Calculated properties

DFT (r2SCAN) run on Au₂Ge₂SrY (P3̄m1) finished: states at Fermi level with spin-orbit coupling = 0.74 per eV per atom
DFT (r2SCAN) run on Cu₈GaZn₂ (C2/m) finished: reflectance (450 nm) = 48 %, reflectance (550 nm) = 71 %, reflectance (633 nm) = 91 %, reflectance (650 nm) = 92 %
DFT (r2SCAN) run on Au₃Ba₄Ge₅ (P6̄m2) finished: electrons per atom (filled shells, Ge 4p) = 3.4, band centre from the Fermi level (filled shells, Ge 4p) = -2.22 eV
r2SCAN+rVV10 run on KZn2Cl5 (P21/m) finished: electron mass (at 9° from [10−1]) = 0.43 m_e, electron mass (along b) = 0.45 m_e, electron mass (at 18° from [101]) = 0.52 m_e
DFT (r2SCAN) run on Na4Pu3HfS8 (R-3m) finished: net magnetic moment = 1.00 μB/atom
DFT (r2SCAN) run on GaPtSi (P4/nmm) finished: interband ε2 (0.5 eV) = 52, interband ε2 (0.75 eV) = 29, interband ε2 (1 eV) = 22, interband ε2 (1.25 eV) = 17, interband ε2 (1.5 eV) = 11, interband ε2 (2 eV) = 8.1
DFT (r2SCAN) run on Ag₃Mg₃Pd₂ (P6̄2m) finished: width of hyperbolic range = 0.00 eV, mean interband ε2 from 800 to 2500 nm = 29
DFT (r2SCAN) run on Pd3In2P (Cmcm) finished: formation energy = -0.54 eV/atom
DFT (r2SCAN) run on ScZr2Ag (Pmma) finished: electrons per atom (filled shells, Sc 3d) = 1.8, band centre from the Fermi level (filled shells, Sc 3d) = -1.42 eV, electrons per atom (filled shells, Zr 4d) = 3.1, band centre from the Fermi level (filled shells, Zr 4d) = -1.47 eV, electrons per atom (filled shells, Ag 4d) = 9.7, band centre from the Fermi level (filled shells, Ag 4d) = -5.25 eV
DFT (r2SCAN) run on Ga₄La₂Pt₃Zn (P4̄m2) finished: mean Bader basin volume (La) = 21.5 Å³, mean Bader basin volume (Pt) = 25.3 Å³, mean Bader basin volume (Zn) = 16.2 Å³, mean Bader basin volume (Ga) = 15.2 Å³
DFT (r2SCAN) run on AlLa₃NiS₇ (P6₃) finished: gap slope with pressure = -35.0 meV/GPa, calculated gap slope with log volume = 2.01 eV, calculated least direct gap slope with log volume = 0.99 eV, log moment slope with log volume = 0.18, hydrostatic bulk modulus = 57.4 GPa
r2SCAN+U run on CuRu2O6 (C2) finished: mean Bader charge (Cu) = 1.31 e, mean Bader charge (Ru) = 2.11 e, mean Bader charge (O) = -0.92 e